Computed values

[SevenNet-l3i5 (machine-learned potential)] Ba2ZrPbO6 (P4/mmm), (001) in-plane biaxial strain of +2.4%, no out-of-plane cell relaxation: strain energy = 16.41 meV per atom, mean biaxial stress (tension positive) = 6.440 GPa
[r²SCAN] Ta2NbVO10 (Pm), (100) in-plane biaxial strain of +2%, no out-of-plane cell relaxation: strain energy = 15.29 meV per atom, mean biaxial stress (tension positive) = 9.116 GPa
[PET-OMAD-S (machine-learned potential)] MgPbBi2 (P4/mmm), +2.4% biaxial strain in the (001) plane, other dimensions held: strain energy = 8.931 meV per atom, mean biaxial stress (tension positive) = 1.990 GPa
[SevenNet-l3i5 (machine-learned potential)] ordered In0.5Ga0.25Al0.25As (Pm), +1.5% biaxial strain parallel to (100): strain energy = 3.640 meV per atom, mean biaxial stress (tension positive) = 1.427 GPa
[CHGNet 0.3.0 (machine-learned potential)] In2V2O3S3 (C2), +1.6% biaxial strain in the (001) plane, other dimensions held: strain energy = 3.248 meV per atom, mean biaxial stress (tension positive) = 1.887 GPa
[MACE-MPA-0+D3(BJ) (machine-learned potential)] SC16 GaAs (Pa-3), +1.5% biaxial strain in the (111) plane: strain energy = 3.387 meV per atom, mean biaxial stress (tension positive) = 1.674 GPa
[PBE+D3] trigonal Te (P3121), +2% uniaxial strain parallel to [1-100]: strain energy = 1.669 meV per atom, uniaxial stress (tension positive) = 0.675 GPa
[PET-OMat-S (machine-learned potential)] MnFe2Pd2Ni7 (P4mm), +2% biaxial strain parallel to (001): strain energy = 5.772 meV per atom, mean biaxial stress (tension positive) = 3.723 GPa
[GGA-PBE] InGa3Al2N6 (Cm), [100]–[010] shear strain: +3.38%: strain energy = 4.081 meV per atom, shear stress σs = 3.215 GPa
[Stillinger-Weber (force field)] ordered Cd0.75Zn0.25S0.5Se0.5 (R3m), -1.5% biaxial strain parallel to (11-20): strain energy = 4.677 meV per atom, mean biaxial stress (tension positive) = -2.052 GPa
[Stillinger-Weber (force field)] zinc-blende ZnSe (F-43m), +1% biaxial strain parallel to (001): strain energy = 1.318 meV per atom, mean biaxial stress (tension positive) = 0.937 GPa
[PET-OMat-S (machine-learned potential)] Sc2GaN3 (Immm), +3.6% [100] uniaxial strain, lateral dimensions fixed: strain energy = 17.29 meV per atom, uniaxial stress (tension positive) = 13.46 GPa
[GGA-PBEsol] CaZn4Cu (Cmmm), +0.75% biaxial strain in the (001) plane (remark: doubtful): strain energy = 0.749 meV per atom
[PET-OMat-S (machine-learned potential)] SnO, nanosheet, uniaxial strain εxx = +3%, x ∥ shortest lattice vector: strain energy = 0.311 meV per atom, in-plane uniaxial stress (+ tensile, − compressive) = 0.181 N/m
[vdW-DF-cx] Ru3Rh2Al5 (P4/mmm), +1% biaxial strain parallel to (100) (remark: doubtful: it includes the strain energy of another functional's geometry): strain energy = 1.652 meV per atom
[PBE+D3(BJ)] ordered TaWSe2.5Te1.5 (P3m1), -0.75% biaxial strain parallel to (0001): strain energy = 0.924 meV per atom, mean biaxial stress (tension positive) = -0.911 GPa
[PET-MAD-S 1.6 (machine-learned potential)] YScV2Si4S4 (I4mm), +2.4% biaxial strain parallel to (001): strain energy = 13.99 meV per atom, mean biaxial stress (tension positive) = 5.583 GPa
[GFN1-xTB (tight binding)] δ-TiN, (110) in-plane biaxial strain of +2%, no out-of-plane cell relaxation: strain energy = 12.60 meV per atom, mean biaxial stress (tension positive) = 9.896 GPa
[GGA-PBEsol] ordered Na0.5Li0.5CuSe (Immm), -2% biaxial strain parallel to (001): strain energy = 2.027 meV per atom, mean biaxial stress (tension positive) = -0.662 GPa
[PET-OMAD-S (machine-learned potential)] rock-salt PbS, +1.5% uniaxial strain parallel to [110]: strain energy = 0.792 meV per atom, uniaxial stress (tension positive) = 0.653 GPa
[PET-OMat-S (machine-learned potential)] MnFePtNi (Pmm2), +3% biaxial strain parallel to (010): strain energy = 9.905 meV per atom, mean biaxial stress (tension positive) = 4.020 GPa
[LDA] HfSnS2Se2 (P2/m), +1% biaxial strain parallel to (100) (remark: doubtful: it includes the strain energy of another functional's geometry): strain energy = 5.634 meV per atom
[PET-OMAD-S (machine-learned potential)] Ta2NbRu3 (P4/mmm), -2% biaxial strain in the (001) plane: strain energy = 7.890 meV per atom, mean biaxial stress (tension positive) = -4.510 GPa
[PET-OMat-S+D3(BJ) (machine-learned potential)] delafossite CuInO2, -1% uniaxial strain parallel to [0001]: strain energy = 1.020 meV per atom, uniaxial stress (tension positive) = -2.353 GPa
[GGA-PBEsol] Fe3Co4PtPd4 (Pmm2), (010) in-plane biaxial strain of -2.25%, no out-of-plane cell relaxation (remark: doubtful): strain energy = 20.56 meV per atom
[GGA-PBE] Cd4ZnSe4Te (R3m), -1% uniaxial strain along [0001]: strain energy = 0.631 meV per atom, uniaxial stress (tension positive) = -0.597 GPa
[LDA] GeSi2O6 (C222), (001) in-plane biaxial strain of +1%, no out-of-plane cell relaxation: strain energy = 1.856 meV per atom, mean biaxial stress (tension positive) = 2.446 GPa
[GGA-PBE] ordered Ge0.25Si0.75O2 (Immm), [010]–[100] shear strain: +6.75%: strain energy = 25.45 meV per atom, shear stress σs = 14.20 GPa
[LDA] Pt3S4Se2 (P-3m1), +1.5% biaxial strain in the (0001) plane (remark: doubtful: it includes the strain energy of another functional's geometry): strain energy = 20.21 meV per atom
[GGA-PBEsol] moganite (SiO2), +2% [001] uniaxial strain, lateral dimensions fixed: strain energy = 0.487 meV per atom, uniaxial stress (tension positive) = 1.023 GPa
[PET-OMat-S+D3(BJ) (machine-learned potential)] SnGa2O4 (Ama2), [001]–[100] shear strain: +2.25%: strain energy = 0.835 meV per atom, shear stress σs = 0.786 GPa
[LDA] brucite-type H2CdO2, -1% biaxial strain parallel to (0001): strain energy = 0.945 meV per atom, mean biaxial stress (tension positive) = -1.653 GPa